Calculated properties

| Crystal | Space group | Functional | Result |
|---|---|---|---|
| monoclinic Ni₅Al | C2/m | DFT (r2SCAN) | mean atoms-in-molecules (AIM) basin volume for Ni 12.0 Å³; mean atoms-in-molecules (AIM) basin volume for Al 4.9 Å³ |
| triclinic As₂Se₂S | P1̄ | r2SCAN+rVV10 | mean atoms-in-molecules (AIM) basin volume for As 23.0 Å³; mean atoms-in-molecules (AIM) basin volume for Se 29.2 Å³; mean atoms-in-molecules (AIM) basin volume for S 28.2 Å³ |
| orthorhombic CaLa₃VO₈ | Cmcm | DFT (r2SCAN) | mean atoms-in-molecules (AIM) basin volume for Ca 13.1 Å³; mean atoms-in-molecules (AIM) basin volume for La 19.0 Å³; mean atoms-in-molecules (AIM) basin volume for V 7.6 Å³; mean atoms-in-molecules (AIM) basin volume for O 15.8 Å³ |
| CuZn2Ta2O8 | C2/c | r2SCAN+U | mean atoms-in-molecules (AIM) basin volume for Cu 9.2 Å³; mean atoms-in-molecules (AIM) basin volume for Zn 9.3 Å³; mean atoms-in-molecules (AIM) basin volume for Ta 9.3 Å³; mean atoms-in-molecules (AIM) basin volume for O 12.4 Å³ |
| orthorhombic RbCuScS₃ | Cmcm | DFT (r2SCAN) | mean atoms-in-molecules (AIM) basin volume for Rb 26.9 Å³; mean atoms-in-molecules (AIM) basin volume for Cu 12.5 Å³; mean atoms-in-molecules (AIM) basin volume for Sc 10.1 Å³; mean atoms-in-molecules (AIM) basin volume for S 29.4 Å³ |
| orthorhombic Ni₂GaO₂(BO₃) | Pbam | r2SCAN+U | mean atoms-in-molecules (AIM) basin volume for Ni 8.6 Å³; mean atoms-in-molecules (AIM) basin volume for Ga 7.0 Å³; mean atoms-in-molecules (AIM) basin volume for B 1.5 Å³; mean atoms-in-molecules (AIM) basin volume for O 11.5 Å³ |
| monoclinic La₄YN₄ | C2/m | DFT (r2SCAN) | mean atoms-in-molecules (AIM) basin volume for La 23.9 Å³; mean atoms-in-molecules (AIM) basin volume for Y 13.9 Å³; mean atoms-in-molecules (AIM) basin volume for N 16.3 Å³ |
| tetragonal La₂CuZn₄Al₃ | P4̄m2 | DFT (r2SCAN) | mean atoms-in-molecules (AIM) basin volume for La 23.1 Å³; mean atoms-in-molecules (AIM) basin volume for Cu 17.6 Å³; mean atoms-in-molecules (AIM) basin volume for Zn 21.9 Å³; mean atoms-in-molecules (AIM) basin volume for Al 14.8 Å³ |
| monoclinic Sc₈IrAu₂ | C2/m | DFT (r2SCAN) | mean atoms-in-molecules (AIM) basin volume for Sc 13.6 Å³; mean atoms-in-molecules (AIM) basin volume for Ir 43.9 Å³; mean atoms-in-molecules (AIM) basin volume for Au 39.9 Å³ |
| rhombohedral BaPd₆Ga₁₂ | R3̄m | DFT (r2SCAN) | mean atoms-in-molecules (AIM) basin volume for Ba 26.2 Å³; mean atoms-in-molecules (AIM) basin volume for Pd 19.3 Å³; mean atoms-in-molecules (AIM) basin volume for Ga 15.9 Å³ |
| tetragonal Sr₄GaSb₄ | P4₂/nmc | r2SCAN+rVV10 | mean atoms-in-molecules (AIM) basin volume for Sr 21.4 Å³; mean atoms-in-molecules (AIM) basin volume for Ga 18.5 Å³; mean atoms-in-molecules (AIM) basin volume for Sb 51.4 Å³ |
| monoclinic Fr₂Sn₃Te₅ | C2/m | r2SCAN+rVV10 | mean atoms-in-molecules (AIM) basin volume for Fr 45.5 Å³; mean atoms-in-molecules (AIM) basin volume for Sn 28.1 Å³; mean atoms-in-molecules (AIM) basin volume for Te 48.9 Å³ |